{"formula": "the gas-phase dissociation Ga(C5Me5)Me → Ga(C5Me5) + CH3", "xc": "r2SCAN-D4//ωB97X-D3(BJ)", "remark": "not checked against measurements", "bond dissociation energy at 0 K [eV]": 0.36}
{"formula": "aqueous cleavage of the Si-O bond of Si(OH)-O at a corner of the prism Si6O9, on the edge between its two triangles, whose other corners bear H (a cluster model of SiO2) by HF", "case": "associative pathway, 3 additional explicit waters, etchant concentration 1 mol/L", "xc": "ωB97M-V/SMD//B3LYP-D4", "remark": "this method missed its lab check", "Gibbs energy of the reactant complex relative to the separated reactants (25 °C) [kJ/mol]": 25.2, "Gibbs energy of the first transition state relative to the separated reactants (Si-F forms, 25 °C) [kJ/mol]": 47.6, "Gibbs energy of the first intermediate relative to the separated reactants (adduct, 25 °C) [kJ/mol]": 42.9, "Gibbs energy of the second transition state relative to the separated reactants (2 H transfers, 25 °C) [kJ/mol]": 60.2, "Gibbs energy of the second intermediate relative to the separated reactants (adduct, 25 °C) [kJ/mol]": 56.1, "Gibbs energy of the third transition state relative to the separated reactants (Si-O breaks, 25 °C) [kJ/mol]": 60.1}
{"formula": "clean NiAl(110) slab", "case": "O atom (in CO; bonded to C) of reacted W(CO)6 (split into C5O5W (on Al and Ni) and CO (on Ni)), 1.08 nm⁻² coverage", "xc": "r2SCAN+rVV10", "remark": "other products may be lower", "bond length O-C [Å]": 1.15, "height above the adsorbate-free surface's top heavy atom [Å]": 2.9}
{"formula": "RuCpEt(CO)2 adsorbed on Si(100)-(2×1), with one H on each dimer atom", "case": "associative (non-dissociative) adsorption at 0.85 nm⁻²", "xc": "RPBE-D3//r2SCAN+rVV10", "remark": "not checked against measurements", "adsorption energy (negative if bound) [eV]": -0.47}
{"formula": "the second intermediate in the aqueous cleavage of the Si-N bond of Si(OH)3-NH2 (a cluster model of silicon nitride) by acid hydrolysis with H3O⁺", "case": "4 further explicit waters, etchant at 1 mol/L, associative path; at this point: adduct", "xc": "B3LYP-D4/C-PCM", "Si-N distance (bond to the leaving group) [Å]": 1.964}
{"formula": "amorphous indium gallium zinc oxide with an atomic ratio of In:Ga:Zn = 3:1:1", "case": "In atom (bonded to 6 O; 3.52 Å from the defect) at interstitial H (charge -1; as a hydroxyl; nearest metals In at 2.5 Å, Zn at 2.7 Å, In at 2.7 Å, In at 2.8 Å and Zn at 3.1 Å)", "xc": "r2SCAN", "remark": "not checked against measurements; a learned potential made the glass; it may ionize in a larger cell; metals trap two of the electrons, and in HSE06 such forms are almost never as stable as charge +1; without the cell's charged background, about 0.2 eV higher per unit of positive charge; with the core hole its sign may differ", "initial-state In 1s binding-energy shift (relative to its element's mean in the defect-free film) [eV]": -0.29, "initial-state In 1s binding-energy shift (relative to the same atom without the defect) [eV]": -0.01}
{"formula": "a vacancy of P beside a vacancy of P across the layer in free-standing monolayer phosphorene", "xc": "r2SCAN+rVV10", "remark": "such values missed their lab check", "transition level above valence band (0/-1) [eV]": 1.38, "transition level below conduction band (0/-1) [eV]": -0.35, "transition level relative to the vacuum level (0/-1) [eV]": -3.82}
{"formula": "gas-phase protolysis WH2Cp2 + CH3OH → WH2(CH3O)Cp + CpH", "xc": "transition-state theory with Eckart tunneling on r2SCAN-D4//ωB97X-D3(BJ)", "remark": "the same calculation in ωB97M-V missed its lab check on rates; part of the path wasn't followed, so the barrier may be higher", "log10 of the rate constant in cm³ molecule⁻¹ s⁻¹ (100 °C, high-pressure limit)": -31.0, "log10 of the rate constant in cm³ molecule⁻¹ s⁻¹ (200 °C, high-pressure limit)": -27.5, "log10 of the rate constant in cm³ molecule⁻¹ s⁻¹ (300 °C, high-pressure limit)": -25.2, "log10 of the rate constant in cm³ molecule⁻¹ s⁻¹ (400 °C, high-pressure limit)": -23.6}
{"formula": "InN (indium nitride)", "sg": "No. 186", "case": "glide on (10-10) with slip vector 1/3[-12-10], for the 2.05 Å interplanar gap, with 10×10²⁰ valence-band holes per cubic centimetre", "xc": "HSE06 on r2SCAN geometries", "remark": "not checked against measurements; the cell has little or no gap", "unstable stacking fault energy (relaxed only along the normal) [mJ/m²]": 1615}
{"formula": "gaseous BCl2(NEtMe)", "case": "name: dichloro(ethylmethylamino)borane", "xc": "ωB97M-V without VV10//ωB97X-D3(BJ)", "remark": "not checked against measurements", "mean static electronic polarizability [Å³]": 13.1}
{"formula": "interstitial molecular H2 in amorphous indium gallium oxide (In:Ga = 2:1)", "case": "n-type limit with EF at the CBM, vs. H2 gas", "xc": "r2SCAN", "remark": "a learned potential made the glass; not checked against measurements", "standard deviation over sites beside voids of the formation energy (charge 0, where H2 stays whole) [eV]": 0.11}
{"formula": "amorphous SiO2 with 4.1 OH per nm²", "case": "C atom (in a molecule with no bond to the surface; bonded to 3 H and C; 3.2 Å above the adsorbate-free surface's top heavy atom; one of 2 alike) of intact adsorbed GaEt3, coverage 0.69 per nm²", "xc": "r2SCAN ΔSCF on r2SCAN+rVV10 geometries", "remark": "not checked against measurements; one small patch, and a learned potential made the glass; the surface is metastable, as it has a lower form", "core-level C 1s binding-energy shift (relative to C bonded to 3 H and C in gaseous GaEt3) [eV]": -1.04, "initial-state part of the C 1s shift (relative to C bonded to 3 H and C in gaseous GaEt3) [eV]": -0.51, "final-state (screening) part of the C 1s shift (relative to C bonded to 3 H and C in gaseous GaEt3) [eV]": -0.53}